Calculated properties

## boron nitride (P6$_{3}$/mmc), +2% biaxial strain in the (0001) plane
vdW-DF-cx results
calculated electronic band gap: 3.3 eV
experiment: unstrained BN (hexagonal, P63/mmc): band gap = 5.95 eV

## Li$_{3}$ScGa$_{2}$S$_{6}$, sheet
HSE06 results
calculated electronic band gap: 3.6 eV

## TaMoO4 (I41md)
PBE results
calculated electronic band gap: 0.0 eV

## wurtzite boron phosphide, +3% uniaxial strain along [11-20]
GW (G0W0 from PBE) results
calculated electronic band gap: 1.3 eV
experiment: unstrained BP (F-43m): band gap = 2.1 eV